DFT results

Task: estimate the LC-ωPBE-D3(BJ)/SMD//B3LYP-D4 with no outer waters result for the aqueous conversion of [Ce(C2H4O2)(OH)(H2O)7]³⁺ (capped square antiprismatic, singlet, ligand bound by 1 carboxyl O, protonated at carboxyl O) to [Ce(C2H4O2)(OH)(H2O)6]³⁺ (square antiprismatic, singlet, ligand bound by 1 carboxyl O, protonated at carboxyl O) (balanced by liquid water; ligand, in any protonation state: acetate) (remark: not checked against measurements).
Answer: standard free energy change ΔG° at 25 °C 0.0 kJ mol⁻¹

Q: What does r2SCAN+rVV10 give for the reaction Ge-H* + SiMe3(NMe2) → Ge-NMe2* + SiHMe3 (ligand's swap with surface hydrogen) on Ge(100)-(2×1), with one H on each dimer atom (1.28 nm² cell)?
A: The transition-state interatomic distance of the Ge–N bond made in the reaction is 2.07 Å, the transition-state interatomic distance of the Si–H bond made in the reaction is 1.74 Å, the transition-state interatomic distance of the Ge–H bond broken in the reaction is 1.83 Å, the transition-state interatomic distance of the Si–N bond broken in the reaction is 1.99 Å and the lower bound on the imaginary mode frequency at the first-order saddle point is 92 cm⁻¹.

Q: What does r2SCAN+rVV10 give for a shorted capacitor of polar (Pca21) ZrO2 (001) between Pt(111) electrodes (8 cation planes thick, fcc Pt strained to fit the film, abrupt single-domain model, polarization counted from cubic fluorite, at the interface that the polarization points away from) (remark: not checked against measurements; the electrode is strained by up to 5.3%; an electrode reconstructed)?
A: The distance between the film's outermost cation plane and the first electrode plane is 3.15 Å, the first-layer buckling of the electrode is 0.04 Å, the areal charge density σ of the nearer electrode half from Bader analysis is 0.99 e/nm², the average net Bader charge of the outermost O in the film is -1.11 e and the maximum height of the film's O atoms above its outermost cation plane is 1.19 Å.

Q: What does r2SCAN give for GaN (wurtzite), Sc content 41.7% of cation sites ((0001) film at -3% biaxial strain, one quasi-random Ga28Sc20N48 cell) (remark: not checked against measurements)?
A: The electromechanical coupling coefficient k_t² is 2.2 %.